Calculated properties

| Compound | Space group | Method | Result |
|---|---|---|---|
| Ca2CuGe3 | Fmmm, #69 | r²SCAN | worst-axis ρ0λ 106 ×10⁻¹⁶ Ω m² |
| K2TeSe2 | Cmc21, #36 | r²SCAN+rVV10 | hole effective mass along the c axis 0.53 m_0; mh* along a 0.57 m_0; hole effective mass along the b axis 1.6 m_0 |
| SnGe2O6 | C2/c, #15 | r²SCAN | bulk modulus B0 78 GPa |
| Y4IrIn3 | P4/mmm | r²SCAN | Y 4d electron count per atom (filled states) 2.1; occupied Y 4d band centre relative to EF -2.28 eV; Ir 5d electron count per atom (filled states) 8.0; occupied Ir 5d band centre relative to EF -2.71 eV; In 5s electron count per atom (filled states) 1.2; occupied In 5s band centre relative to EF -5.82 eV |
| La3As2Se | P-3m1, #164 | r²SCAN+rVV10 | mean Bader charge on lanthanum atoms 1.64 e; mean Bader charge on arsenic atoms -1.75 e; mean Bader charge on selenium atoms -1.42 e |
| strontium selenogallate | I422, #97 | r²SCAN+rVV10 | Ga quadrupolar coupling constant CQ (absolute value) 5.24 MHz; highest ν_NQR(Ga) 2.97 MHz; Vzz(Se) -21.9 ×10²¹ V/m²; EFG asymmetry parameter η at the Se site 0.37 |
| Mg2SbH | P21/m, #11 | HSE | calculated minimum direct band gap 2.32 eV; calculated SOC-corrected band gap 2.15 eV; calculated lowest direct bandgap including spin-orbit interaction 2.23 eV |
| CsZnAs | P-6m2, #187 | HSE | calculated minimum direct band gap 1.21 eV; calculated SOC-corrected band gap 1.06 eV |
| ScMgIn2 | P4/mmm, #123 | r²SCAN | ⟨ε2^inter⟩ (800–2500 nm) 23 |
| C10H14N8O4S2 | P21/c, #14 | HSE | calculated minimum direct band gap 4.99 eV; calculated SOC-corrected band gap 4.99 eV |
| In(HF2)F2 | C2/c, #15 | r²SCAN+rVV10 | in-plane electron mass 0.53 m_0; m*_DOS (electrons) 0.55 m_0; effective conduction band density of states (300 K) 1e+19 cm⁻³; ΔE to next CB 2.95 eV; hole effective mass mh* 3.6 m_0; hole eff. mass (in-plane) 2.4 m_0 |
| Rb3BAs2 | C2/c, #15 | r²SCAN+rVV10 shifted to the HSE06 gap | calculated excess of the optical onset over the energy gap 0.45 eV; threshold energy for direct absorption of 10 per micrometer 2.69 eV; α_direct at λ = 589 nm 0.00 per μm; theoretical maximum power conversion efficiency of a 0.5 μm thick solar cell from direct absorption 9.1 % |
| Fr2LiBiI6 | Fm-3m, #225 | r²SCAN+rVV10 | dNN(Li–I) 2.94 angstrom; dNN(Bi–I) 3.05 angstrom; dNN(Fr–I) 4.24 angstrom |
| BaAu2Al2 | C2/c, #15 | r²SCAN | Re εr at 633 nm wavelength -2.8; dielectric loss factor ε″ at 633 nm wavelength 15 |
| Gd2O2(SeO4) | I-42m, #121 | r²SCAN | average gadolinium spin moment with its induced spin polarisation included 7 μB |
| ScZr2Rh3 | P4/mmm | r²SCAN | Zr quadrupolar coupling constant CQ (absolute value) 4.06 MHz; highest ν_NQR(Zr) 1.22 MHz |